First-principles data

At the DFT-PBEsol level, tetragonal Pd₃Au (I4/mmm, No. 139) (-0.75% equibiaxial strain in (100)) shows a calculated band gap of 0.0 eV.

At the DFT-HSE06 level, hexagonal Zr₄SbC₂As (P6̄m2, No. 187) shows a calculated band gap of 0.0 eV.